Co2Zn2Si (P-3m1, #164), at the lattice parameters of Co2Al2Si
functional: WC
DOS near EF (about ±0.2 eV): 0.575 states/eV per atom

Co7Ga (Fm-3m, #225)
functional: HSE06
DOS near EF (about ±0.2 eV): 0.404 states/eV per atom
spin polarization near the Fermi level: -40.75 %
largest local spin magnetic moment μ_spin: 1.881 μ_B

HfRuVSi2 (I-4m2, #119)
functional: HSE06
DOS near EF (about ±0.2 eV): 0.246 states/eV per atom
spin polarization near the Fermi level: 42.05 %
largest local spin magnetic moment μ_spin: 1.503 μ_B

Sc2GeC (R3m)
functional: r2SCAN
DOS near EF (about ±0.2 eV): 0.221 states/eV per atom
mean carrier speed at the Fermi energy: 7.273 10⁵ m/s

YZnSn2 (P4/nmm, #129), (001) plane strained biaxially by -1%
functional: HSE06
DOS near EF (about ±0.2 eV): 0.366 states/eV per atom
energy relative to the unstrained structure: 1.622 meV atom⁻¹
mean in-plane stress σ∥ (positive = tensile): -1.179 GPa

Ti2MnRu (Fm-3m, #225)
functional: LDA
DOS near EF (about ±0.2 eV): 0.788 states/eV per atom
mean carrier speed at the Fermi energy: 3.973 10⁵ m/s
spin polarization near the Fermi level: -9.49 %
largest local spin magnetic moment μ_spin: 0.225 μ_B

TaIrGa5 (P4/mmm), on the lattice of ZrIrGa5
functional: r2SCAN
DOS near EF (about ±0.2 eV): 0.385 states/eV per atom

TiRu2CN2 (P-3m1, #164)
functional: r2SCAN+SOC
DOS near EF (about ±0.2 eV): 0.673 states/eV per atom

Ta2NbGa2 (P4/mbm)
functional: LDA
DOS near EF (about ±0.2 eV): 0.346 states/eV per atom

SrPt2Au3 (P6/mmm)
functional: r2SCAN+SOC
DOS near EF (about ±0.2 eV): 0.435 states/eV per atom

BaFe2C2 (I4/mmm, #139), (001) plane strained biaxially by -1.5%
functional: revTPSS
DOS near EF (about ±0.2 eV): 0.806 states/eV per atom

LiGa2Ge (P4/mmm, #123)
functional: LDA
DOS near EF (about ±0.2 eV): 0.302 states/eV per atom

ordered Mo0.5W0.5 (Amm2, #38)
functional: HSEsol
remark: doubtful
DOS near EF (about ±0.2 eV): 0.416 states/eV per atom

NiPt (Pm-3m)
functional: PBEsol+SOC
DOS near EF (about ±0.2 eV): 1.697 states/eV per atom

CaAg3Si2 (Cmmm, #65)
functional: optB88-vdW
DOS near EF (about ±0.2 eV): 0.334 states/eV per atom

BaCuIn3 (I-4m2)
functional: LDA
DOS near EF (about ±0.2 eV): 0.422 states/eV per atom